Computed values

PET-OMat-S (machine-learned potential) gives In2 N1 P1 [P3m1] (P3m1 order with 38% unlike pairs) a relative energy vs. the P3m1 ordering with 25% heteroatomic pairs of 6.021 meV/atom.